Computed values

Crystal	System	Method	Remark	Result
reaction Mo(N(CH3)2)* → Mo(CH3NCH2)* + H* on Mo(110)	-	RPBE//rev-vdW-DF2	this method puts whole depositions too far uphill	reaction energy relative to isolated adsorbed species, without coadsorbate interactions -0.54 eV
Si2H6* → SiH3SiH2* + H* on acac-precovered Ru(0001) (1.9 acac/nm²)	1.59 nm² cell, acac: acetylacetonate	RPBE//rev-vdW-DF2	not checked against measurements; an adsorbate has partly split; it may split as it lands; an adsorbed state may be short-lived	reaction energy relative to isolated adsorbed species, without coadsorbate interactions -0.24 eV
bare (110) face of tungsten	reaction Mo(C6H6)2 → C12H11Mo* + H* (by C-H scission) at a full inhibitor layer of aniline (bound by aniline → C6H6N* + ½ H2; 2.0 per nm²), 1.48 nm² cell	r²SCAN+rVV10	not checked against measurements; a spectator ligand has slipped on or left its metal; a structure isn't fully relaxed; other bonds change too	reaction energy from the separated reactants to the adsorbed products -0.07 eV
the reaction CH3CHC(O)CHCCC* → CH2CHC(O)CHCCC* + H* on Ir(211)	-	rev-vdW-DF2	not checked against measurements	reaction energy relative to isolated adsorbed species, without coadsorbate interactions -0.51 eV